DFT results

According to DFT (r2SCAN), Li2MgIr (P-43m) has a mean Bader charge (Li) of 0.84 e, a mean Bader charge (Mg) of 1.49 e and a mean Bader charge (Ir) of -3.16 e.

At the DFT (r2SCAN) level, CaScSn2 (Amm2, no. 38) shows a mean Bader charge (Ca) of 1.32 e, a mean Bader charge (Sc) of 1.44 e and a mean Bader charge (Sn) of -1.38 e.

At the DFT (r2SCAN) level, In7Ga3Sn2 (P2/m, no. 10) shows a mean Bader charge (In) of 0.11 e, a mean Bader charge (Ga) of -0.22 e and a mean Bader charge (Sn) of -0.06 e.

At the DFT (r2SCAN) level, Pt3CuAs8 (R-3, no. 148) shows a mean Bader charge (Pt) of -0.36 e, a mean Bader charge (Cu) of 0.22 e and a mean Bader charge (As) of 0.11 e.